With ωB97M-V/SMD//B3LYP-D4, we obtain for the aqueous cleavage of the Si-C bond of SiF3-CH3 (a cluster model of a low-k organosilicate) by water (6 further explicit waters, in pure water, associative path) (remark: this method missed its lab check) a gas-phase electronic component of the free-energy barrier at 25 °C of 107.0 kJ/mol, a continuum solvation component of the Gibbs free energy barrier at 25 °C of -12.5 kJ/mol, a zero-point component ΔE_ZPE of the Gibbs activation energy at 25 °C of -0.4 kJ/mol, a thermal contribution to the activation enthalpy (excluding zero-point energy) at 25 °C of -3.6 kJ/mol and an entropic barrier −TΔS‡ at 25 °C of 54.8 kJ/mol. With optB88-vdW//rev-vdW-DF2, we obtain for Al(CH₃)₃* → Al(CH₃)₂* + CH₃* on I-precovered, Al-terminated Al₃Ta(110) (5.7 I/nm²) (supercell area of 1.4 nm²) (remark: the same calculation in rev-vdW-DF2 missed its lab check on clean surfaces' barriers; the layer rearranges into a higher form than its reference, and a lower one may exist; it may split as it lands; only an estimate, as no saddle converged) a reaction barrier measured from the adsorbed reactant of 0.37 eV.